Compound & Space group & Functional & Longest O bond length in the first coordination shell [Å] \\
\hline
CaZn2O3 & Immm & hybrid DFT (HSE06) & 2.127 \\